DFT results

| formula | system | theory | remark | relative enthalpy at 298 K (vs. separated reactants) [kJ mol⁻¹] |
|---|---|---|---|---|
| the reactant complex of the gas-phase reaction CH3CH2OH + SiF(OSiH3)3 → HF + Si(OSiH3)3(OCH2CH3) | singlet; second reactant: a molecular model of a fluoride; surface modeled: silica | PW6B95-D3(BJ)//ωB97X-D3(BJ) | not checked against measurements | -32.7 |
| gas-phase BCl₃···SiH₃N(CH₃)₂ adduct formed prior to ligand exchange to BCl₂N(CH₃)₂ and SiH₃Cl | S = 0 | PW6B95-D3(BJ)//ωB97X-D3(BJ) | not checked against measurements | -97.0 |
| product complex of the gas-phase ligand exchange Cu(dmap)2 + SiH2Cl2 → Cu(dmap)Cl + SiH2ClOCH(CH2N(CH3)2)(CH3) | doublet; dmap: 1-dimethylamino-2-propoxide | r2SCAN-D4//ωB97X-D3(BJ) | not checked against measurements | -122.6 |
| post-reaction complex of the abstraction AlH(CH₃)₂ + NH₂ → AlH(CH₂)(CH₃) + NH₃ in the gas phase | in the doublet electronic state | PBE0-D3(BJ)//ωB97X-D3(BJ) | not checked against measurements | -136.1 |
| reactant complex (RC) for Al(CH₃)₃ + Si(NH₂)₄ → Al(CH₃)₂(NH₂) + Si(CH₃)(NH₂)₃ in the gas phase | singlet; second reactant: a molecular model of an amino group; surface modeled: silicon nitride | r2SCAN-D4//ωB97X-D3(BJ) | not checked against measurements | -108.0 |
| product complex of the gas-phase protolysis RuCp2 + HI → RuCpI + CpH | S = 0 | PW6B95-D3(BJ)//ωB97X-D3(BJ) | not checked against measurements | 17.7 |
| the product complex of the gas-phase ligand exchange VOCl3 + Zn(C2H5)2 → VO(C2H5)Cl2 + Zn(C2H5)Cl | singlet | r2SCAN-D4//ωB97X-D3(BJ) | not checked against measurements | -82.9 |
| the reactant complex of the gas-phase reaction CH3C(O)OH + Si(O)(OSiH3)3 → CH2C(O)OH + Si(OH)(OSiH3)3 | doublet; second reactant: a molecular model of a non-bridging oxygen, which is an Si-O radical; surface modeled: silica | PW6B95-D3(BJ)//ωB97X-D3(BJ) | not checked against measurements | -58.5 |